Simulation summary

Formula & Space group & Case & Method & Remark & Result \\
\hline
Ta$_{3}$N$_{5}$ (tritantalum pentanitride) & Cmcm & Sb-on-Ta substitution, 8f Wyckoff site, 6 N neighbours, mean distance 2.09 Å & DD-RSH-CAM & - & only stable charge 0.00 e \\
gaseous PFCl⁻ & - & singlet, anion of: chlorofluorophosphorus & PBE0-D3(BJ)//ωB97X-D3(BJ) & - & electronic energy of the triplet relative to the singlet 0.30 eV \\
rearranged form of bare monoclinic HfO2(001) & - & recoil ejection of O from the surface, kick 25° from the outward normal at a random open azimuth to the O atom, which has 2 O-Hf bonds to the surface and is outermost, 1.06 nm² cell at 0 K & r2SCAN molecular dynamics & not checked against measurements & outward kinetic energy left to the O once it has escaped (estimated after a recoil of 10.83 eV) 0.22 eV; outward kinetic energy left to the O once it has escaped (estimated after a recoil of 11.58 eV) 0.82 eV; outward kinetic energy left to the O once it has escaped (estimated after a recoil of 15.33 eV) 3.85 eV \\
Ti(C5H5)Cl3(ad) + AlCl₂(ad) → Ti(C5H5)Cl2(ad) + AlCl₃(ad) on Al₃Ti(110) (Al-terminated) & - & - & optB88-vdW//rev-vdW-DF2 & this method puts whole depositions too far uphill & reaction energy (each species adsorbed separately) -0.97 eV \\
alpha-quartz germanium oxide & - & As-on-O substitution & r2SCAN with HSE06 band edges & this method missed its lab check on levels & zero phonon line (hole capture at charge -1) 4.37 eV; relaxation energy (hole capture at charge -1) 1.16 eV; mean phonon energy (hole capture at charge -1) 48 meV; lower bound on the Huang Rhys factor (hole capture at charge -1) 24.2; classical barrier to nonradiative capture (hole capture at charge -1) 2.22 eV; emission width at 300 K (hole capture at charge -1) 0.65 eV \\
Se_Ge in a puckered GeSe single layer without substrate & - & - & r2SCAN+rVV10 & such values missed their lab check & transition level above valence band (+2/+1) -0.57 eV; transition level below conduction band (+2/+1) 2.18 eV; transition level relative to the vacuum level (+2/+1) -5.56 eV \\
4H-carborundum & - & Co-on-Si substitution, at the h site of Si, total magnetic moment 0 μ_B for q = +1 and 1 μ_B for q = 0 & HISS + one-dimensional multiphonon theory with HSE06 coupling & other routes probably dominate; such values missed their lab check badly, and real capture can be far faster & direct multiphonon capture cross-section at 300 K (hole capture at charge 0) 3.2e-20 cm² \\
otherwise H-covered diamond(001)-2×1 & - & reaction H(g) + CH3* → CH2* + H2(g) (abstraction by a radical) at a surface C atom, a neighbouring C bears H, 1.01 nm² cell & transition-state theory on r2SCAN+rVV10 & this method missed its lab check on barriers & log10 of the rate of crossing the barrier in s⁻¹ (from the gas at 1 Torr, per free site, 700 °C) 4.9; log10 of the rate of crossing the barrier in s⁻¹ (from the gas at 1 Torr, per free site, 900 °C) 5.0; log10 of the rate of crossing the barrier in s⁻¹ (from the gas at 1 Torr, per free site, 1100 °C) 5.0 \\
regular Si-Si bond site near the interface in model 3 of the SiO$_{2}$/Si(001) stack & - & distance from interface 1 into the Si: 1.6 Å & HISS & one site in one model; one charge is only metastable; the same calculation in HSE06 missed its lab check & transition level above valence band of Si (+2/0) -0.43 eV; transition level above valence band of Si (+1/0) -0.88 eV \\
Li interstitial in a-Si$_{4}$O$_{5}$N$_{2}$ & - & averaged over the lowest-energy site in each cell & DFT (r2SCAN) & not checked against measurements; a learned potential made the glass; charge or spin leaves the guest in some cells & transition level above valence band (+1/0) 2.64 eV \\
reaction of the OH⁻ anion with Ga(OH)$_{2}$(H$_{2}$O)–AsH$_{2}$ (model compound for GaAs) that cleaves the Ga–As linkage in water & - & 3 more waters included explicitly, 1 mol dm⁻³ etchant, proceeds by hydrolysis & LC-ωPBE-D3(BJ)/SMD//B3LYP-D4 & this method missed its lab check; the metal has fewer neighbors than in many solids, so may react far more easily than its film; the metal may hold too few waters; ωB97M-V's barriers on metals are below measured ones & Gibbs energy barrier at 25 °C (largest rise from the reactants or any minimum reached first) 85.3 kJ/mol; log10 of the Eyring rate per bond in s⁻¹ (25 °C, 1 mol/L of etchant) -2.2 \\
BI3 adsorbed on Mo(321) & - & - & rev-vdW-DF2 & an adsorbate has partly split; some starts fell apart, so it may be short-lived & shortest bond from adsorbate I to surface Mo 2.81 Å; longest I-B bond length within the adsorbate 2.69 Å \\
gaseous Rh(thd)(CO) & - & name: carbonyl(2,2,6,6-tetramethyl-3,5-heptanedionato)rhodium & ωB97X-D3(BJ) & - & zero-point energy 7.988 eV \\
Mg(NH$_{2}$)⁺ formation from gas-phase MgCl(NH$_{2}$) (e⁻ + MgCl(NH$_{2}$) → Mg(NH$_{2}$)⁺ + Cl + 2e⁻) & - & - & B2GP-PLYP-D3(BJ)//ωB97X-D3(BJ) & not checked against measurements & thermochemical threshold energy at 0 K 11.91 eV \\
Ir (iridium) & Fm-3m & free-standing 2.32 nm thick (110) film, 17 ML, T = 300 K, I ∥ [001] & PBEsol on rescaled r2SCAN geometries & not checked against measurements & ballistic conductance per width 38.6 G₀/nm; ballistic conductance per cross-sectional area 1.30 ×10¹⁵ S/m²; ratio to the bulk's ballistic conductance per area 0.631; ratio to the bulk's conductivity (at the same constant relaxation time) 0.369 \\
Sr$_{5}$Ti$_{4}$O$_{13}$ in the Ruddlesden-Popper structure & - & (001) film at -0.5% biaxial strain, space group Ccce, the ideal Ruddlesden-Popper cell's axes a ≤ b, single domain at 0 K and fixed strain & r2SCAN+rVV10 with PBEsol's Born charges and ε∞ & this method missed its lab check & permittivity between fields of ±1 MV/cm (normal to the film) 51.8; polarization induced by 1 MV/cm (normal to the film) 4.50 μC/cm²; energy density stored at 1 MV/cm (normal to the film) 2.24 J/cm³ \\
gas-phase reaction AlH(CH3)I → AlHI + CH3 & - & - & a collision-limit estimate on r2SCAN-D4//PBE0-D3(BJ) with Lindemann falloff & not checked against measurements & log10 of an upper bound on the rate constant in s⁻¹ (300 °C, in 100 Pa of N2) -11.8 \\
aqueous cleavage of the Si-N bond of Si(OSi(OH)3)(OH)2-NHSiH3 (a cluster model of nitride with silica on it) by H3PO4 & - & associative attack at 1 molar etchant, with 3 more water molecules included explicitly & LC-ωPBE-D3(BJ)/SMD//B3LYP-D4 & this method missed its lab check & Gibbs energy of the reactant complex relative to the separated reactants (25 °C) 16.0 kJ/mol; Gibbs energy of the first transition state relative to the separated reactants (Si-O forms, 25 °C) 28.6 kJ/mol; Gibbs energy of the intermediate relative to the separated reactants (adduct, 25 °C) -5.2 kJ/mol; Gibbs energy of the second transition state relative to the separated reactants (Si-N breaks, 25 °C) 12.4 kJ/mol; Gibbs energy of the product complex relative to the separated reactants (25 °C) -42.5 kJ/mol \\
IrAl & Pm-3m & free-standing 0.98 nm diameter [110] nanowire, 24 atoms per unit cell, composition Al$_{12}$Ir$_{12}$, T = 300 K, transport along the wire axis & PBEsol + non-self-consistent spin-orbit coupling on rescaled r2SCAN geometries & not checked against measurements & ballistic conductance 4.93 G₀; ballistic conductance per cross-sectional area 0.504 ×10¹⁵ S/m²; ratio to the bulk's ballistic conductance per area 1.64; ratio to the bulk's conductivity (at the same constant relaxation time) 0.798 \\
amorphous In-Ga mixed oxide with a molar In-to-Ga ratio of 1:1 & - & Ga atom (neighbours O at 1.82, 1.85 and 1.86 Å; H at 1.60 Å; nearest metal Ga at 3.05 Å; 1.6 Å from the defect) at interstitial H (charge -1; as H on metal; nearest metals Ga at 1.6 Å, In at 1.9 Å, Ga at 2.7 Å, In at 2.9 Å and Ga at 3.0 Å) & LAK ΔSCF on r2SCAN geometries & not checked against measurements; a learned potential made the glass; usually not the lowest form at this charge; without the cell's charged background, about 0.2 eV higher per unit of positive charge & core-level Ga 2p binding-energy shift (relative to its element's mean in the defect-free film) -0.17 eV \\
amorphous multicomponent oxide with In, Ga and Zn cations in a mole ratio of 4:2:3 & - & In atom (neighbours O at 2.07, 2.12, 2.18 and 2.19 Å; H at 1.78 Å; nearest metal Zn at 3.20 Å; 1.78 Å from the defect) at interstitial H (charge -1; as H on metal; nearest metals In at 1.8 Å, Zn at 1.8 Å, Ga at 2.8 Å, In at 2.9 Å and Zn at 3.0 Å) & DFT (r2SCAN) & such values missed their lab check, which had only other elements; a learned potential made the glass; usually not the lowest form at this charge; the sign means little, as η is near 1 & quadrupole coupling C_Q of ¹¹⁵In -216 MHz; field-gradient asymmetry η 0.96 \\
Ga-O bond-breaking reaction in aqueous etching of Ga silicate by the F⁻ ion (cluster model Ga(OH)$_{2}$(H$_{2}$O)-OSi(OH)$_{3}$) & - & 3 additional explicit water molecules, 1 M etchant, pathway in which the metal first binds the incoming group & ωB97M-V/SMD//B3LYP-D4 & this method missed its lab check; includes the metal's uptake of water; the metal may hold too few waters; forms with a further bridge, which can be much lower, were left out & electronic energy of the reactant complex relative to the separated reactants -98.1 kJ/mol; electronic energy of the first transition state relative to the separated reactants (Ga-F forms) -75.8 kJ/mol; electronic energy of the first intermediate relative to the separated reactants (with the bond whole and a new group other than water on the metal) -117.1 kJ/mol; electronic energy of the second transition state relative to the separated reactants (2 H transfers) -59.5 kJ/mol; electronic energy of the second intermediate relative to the separated reactants (with the bond whole and a new group other than water on the metal) -88.5 kJ/mol; electronic energy of the third transition state relative to the separated reactants (Ga-O breaks) -82.6 kJ/mol \\
InGaZnO4 & P2/m & Se on O's site, with its cations ordered, on the O site with 2 Ga + 2 Zn neighbours at a mean 2.03 Å, net spin 0 μB at charge +2 and 1 μB at charge +1 & DD-r2SCAN & one charge is never the lowest (negative U); one vibration describes it poorly; from an extrapolated curve; such barriers missed their lab check, and real ones can be far lower & classical capture barrier from the configuration-coordinate curves (electron capture at charge +2) 0.07 eV; Marcus capture barrier (electron capture at charge +2) 0.00 eV; Marcus capture barrier (hole capture at charge +1) 0.03 eV \\
clean Si(001)-(2×1) surface & - & reaction SiHCl3(g) → SiCl3* + H* (dissociative adsorption) at neighbouring atoms of two dimers in one row (bare Ge and bare Ge), cell cross-section 2.36 nm² parallel to the surface & rev-vdW-DF2//r2SCAN+rVV10 & not checked against measurements; a state with two lone dangling bonds may have a lower, spin-polarized form & reaction energy (from the separated reactants to the product) -1.29 eV \\
the gas-phase dissociative electron attachment e⁻ + InMePh → InMe + Ph⁻ & - & - & CCSD(T)//ωB97X-D3(BJ) & not checked against measurements & thermochemical threshold energy at 0 K 0.42 eV \\
single-atom Mg on a suspended graphene sheet with a 4N-substituted divacancy rim & - & - & rev-vdW-DF2 on r2SCAN+rVV10 geometries & the same calculation in r2SCAN+rVV10 missed its lab check & binding energy (at its deepest site, against the free atom, positive if bound) 5.45 eV; energy relative to an adatom on the pristine sheet (at its deepest site) -5.30 eV \\
elementary step Al(CH$_{3}$)$_{3}$F* + TaF$_{4}$* → Al(CH$_{3}$)$_{2}$F* + Ta(CH$_{3}$)F$_{4}$* on Al-terminated Al$_{3}$Ta(110) & - & - & optB88-vdW//rev-vdW-DF2 & this method puts whole depositions too far uphill & reaction energy (each species adsorbed separately) -0.27 eV \\
gas-phase reaction Ru(mmp)3 → Ru(mmp)2 + mmp & - & mmp: 1-methoxy-2-methyl-2-propoxo & a collision-limit estimate on r2SCAN-D4//PBE0-D3(BJ) & not checked against measurements & log10 of an upper bound on the high-pressure rate constant in s⁻¹ (200 °C) -9.7; log10 of an upper bound on the high-pressure rate constant in s⁻¹ (300 °C) -4.2; log10 of an upper bound on the high-pressure rate constant in s⁻¹ (400 °C) -0.4 \\
pair of neutral S and Rb atoms in vacuum & - & lowest electronic state found, head-on collision, vs. center-of-mass energy & scalar-relativistic ωB97M-V & not checked against measurements & distance of closest approach (at 1 eV) 1.976 Å; distance of closest approach (at 3 eV) 1.857 Å; distance of closest approach (at 10 eV) 1.619 Å; distance of closest approach (at 30 eV) 1.340 Å; distance of closest approach (at 100 eV) 1.050 Å; distance of closest approach (at 300 eV) 0.775 Å \\
bare NiAl(110) & - & O atom (bonded to C, and to Al of the surface) of intact adsorbed acetic acid, coverage 1.08 per nm² & RPBE ΔSCF on r2SCAN+rVV10 geometries & not checked against measurements; at best metastable, as a reacted form is lower & core-level O 1s binding-energy shift (relative to O bonded to C in gaseous AcOH, after adding the adsorbate-free surface's work function) -0.87 eV \\
the gas-phase reaction Pt(acac)2 + NH3 → Pt(NH2)(acac) + Hacac & - & acac: acetylacetonato & CCSD(T)//PBE0-D3(BJ) & not checked against measurements & reaction enthalpy at 298 K 163.3 kJ/mol \\
β-gallia & C2/m & Li-on-Ga substitution, Ga site type: 6 × O at mean 2.00 Å, spin polarization 1 μB at q = -1 and 0 μB at q = -2, metastable minimum used for q = -1 & DFT (r2SCAN) & such energies were too low in their lab check & vertical emission energy if radiative (electron capture at charge -1) 1.64 eV; vertical photoionization energy (electron release from charge -2) 2.73 eV \\